Computed values

MoPdNi2Ge2 (P4mm) was studied in revTPSS, where its near-Fermi-level density of states (DOS, window half-width ≈ 0.2 eV) equals 0.844 states/eV per atom.
Within MS-B86bl, Ru4Pt (Immm, orthorhombic) is found to have a near-Fermi-level density of states (DOS, window half-width ≈ 0.2 eV) of 0.819 states/eV per atom.
Within revTPSS, CoNiAl2 (I4/mmm) is found to have a near-Fermi-level density of states (DOS, window half-width ≈ 0.2 eV) of 0.674 states/eV per atom.
Within HSE06 hybrid DFT, Sc4Te3Se (Cmmm) (+2.4% uniaxial strain along [100]) is found to have a near-Fermi-level density of states (DOS, window half-width ≈ 0.2 eV) of 0.421 states/eV per atom.
Pt7Al3 (C2/m) was studied in DFT-LDA, where its near-Fermi-level density of states (DOS, window half-width ≈ 0.2 eV) equals 0.447 states/eV per atom.
Within rSCAN, Mo2Ru3 (P3m1, trigonal) (at 4 GPa) is found to have a near-Fermi-level density of states (DOS, window half-width ≈ 0.2 eV) of 0.867 states/eV per atom.
Ni4In3Sn3 (P3m1) was studied in BEEF-vdW (remark: doubtful), where its near-Fermi-level density of states (DOS, window half-width ≈ 0.2 eV) equals 0.430 states/eV per atom.
HfZr2O (C2, monoclinic) (at 6 GPa) was studied in optB88-vdW, where its near-Fermi-level density of states (DOS, window half-width ≈ 0.2 eV) equals 0.640 states/eV per atom.
Within DFT (PBEsol), Pd2SiGe2 (R3m, rhombohedral) is found to have a near-Fermi-level density of states (DOS, window half-width ≈ 0.2 eV) of 0.380 states/eV per atom.
ordered SrIn0.75Al0.25 (Pmm2, orthorhombic) (+3.6% shear strain between [100] and [001]) was studied in DFT (PBEsol), where its near-Fermi-level density of states (DOS, window half-width ≈ 0.2 eV) equals 0.558 states/eV per atom, its strain energy equals 1.446 meV atom⁻¹ and its τ equals 0.366 GPa.
Within r2SCAN meta-GGA, Sr2Au3AlSi4 (P-4m2, tetragonal) is found to have a near-Fermi-level density of states (DOS, window half-width ≈ 0.2 eV) of 0.256 states/eV per atom.
Ti4IrNi3 (R-3m, rhombohedral) (+1.6% biaxial strain in the (0001) plane, other dimensions held) was studied in HSE03, where its near-Fermi-level density of states (DOS, window half-width ≈ 0.2 eV) equals 0.939 states/eV per atom, its strain energy equals 8.907 meV atom⁻¹ and its average in-plane stress (tensile positive) equals 6.203 GPa.